{"formula": "freestanding (100)-oriented monoclinic Hf0.5Zr0.5O2 (P21/c) thin film with a thickness of 6 cation layers", "case": "alternating Hf and Zr planes, 1 H2O adsorbed per 27 Å² cell on each surface", "xc": "r²SCAN+rVV10", "remark": "not checked against measurements; sensitive to the arrangement of H; the k-mesh can miss a band edge", "mean electron affinity χ of the two faces, referenced to the bulk conduction band minimum [eV]": 2.65}